Si2 Zr1 (Cmcm, orthorhombic), fluorine trapped by the silicon vacancy, lowest-energy Si site, F coordinated by 2 Zr and 3 Si | r2SCAN | shortest F-Zr distance: 2.23 Å | shortest F-Si distance: 2.81 Å | distance of F from the nearest ideal Si site (a vacated one): 0.76 Å